First-principles data

triclinic C20H10Cl8O4 in No. 2; r2SCAN+D3(BJ); computed smallest direct gap 2.341 eV